With harmonic transition-state theory on r2SCAN+rVV10//rev-vdW-DF2, we obtain for the Mo(PF₃)₆* → Mo(PF₃)₅* + PF₃* step on Si-terminated tetragonal-phase MoSi₂(112) at a CH₃ pre-coverage of 3.6 nm⁻² (1.65 nm² surface supercell) (remark: the same calculation in rev-vdW-DF2 missed its lab check on clean surfaces' barriers; the barrier may be too high, as the path starts above the reactants' lowest state; only an estimate, as no saddle converged; may be too fast, as any rise to the separated fragments isn't counted) a decadic logarithm of the forward rate coefficient in s⁻¹ at 200 °C of -7.0, a decadic logarithm of the forward rate coefficient in s⁻¹ at 300 °C of -3.3, a decadic logarithm of the forward rate coefficient in s⁻¹ at 400 °C of -0.8 and a log₁₀ of the reaction probability per gas-surface collision at 300 °C, without blocking by the layer of -15.6. Calculations on the reaction Al(N(CH3)2)2F* → Al(N(CH3)2)F* + N(CH3)2* on Al-terminated D023-ZrAl3(110) with harmonic transition-state theory on rev-vdW-DF2 (remark: this method missed its lab check on barriers) yield a decadic logarithm of the forward rate coefficient in s⁻¹ at 200 °C of 4.9, a decadic logarithm of the forward rate coefficient in s⁻¹ at 300 °C of 6.4, a decadic logarithm of the forward rate coefficient in s⁻¹ at 400 °C of 7.5, a common logarithm of the rate constant of the back reaction in s⁻¹ per site, at 300 °C and unit coverages of 4.4 and a log10 of the reaction probability per gas-surface collision at 300 °C of 0.0. With harmonic transition-state theory on rev-vdW-DF2, we obtain for Mo(C₆H₆)₂* → Mo(C₆H₆)* + C₆H₆* on CO-precovered Mo(110) (9.1 CO/nm²) (1.75 nm² surface supercell) (remark: this method missed its lab check on clean surfaces' barriers; the program warned about an electronic state; the barrier may be too high, as the path starts above the reactants' lowest state; the path may rise further; only an estimate, as no saddle converged; may be too fast, as any rise to the separated fragments isn't counted) a decadic logarithm of the forward rate coefficient in s⁻¹ at 200 °C of 3.3, a decadic logarithm of the forward rate coefficient in s⁻¹ at 300 °C of 4.9 and a decadic logarithm of the forward rate coefficient in s⁻¹ at 400 °C of 6.0. With harmonic transition-state theory on optB88-vdW//rev-vdW-DF2, we obtain for the Ta(CH₂)(CH₃)₂Cl₂–H bond-breaking step Ta(CH₃)₃Cl₂* → Ta(CH₂)(CH₃)₂Cl₂* + H* on Si-terminated TaSi₂(101̄2) with 3.9 N(CH₃)₂ nm⁻² preadsorbed (1.53 nm² surface supercell) (remark: the same calculation in rev-vdW-DF2 missed its lab check on clean surfaces' barriers; the surface itself rearranges; the layer rearranges into a higher form than its reference, and a lower one may exist; getting through the layer probably has a higher barrier; may be too fast, as any rise to the separated fragments isn't counted) a decadic logarithm of the forward rate coefficient in s⁻¹ at 200 °C of -11.6, a decadic logarithm of the forward rate coefficient in s⁻¹ at 300 °C of -8.2, a decadic logarithm of the forward rate coefficient in s⁻¹ at 400 °C of -5.8 and a log₁₀ of the reaction probability per gas-surface collision at 300 °C, without blocking by the layer of -19.9.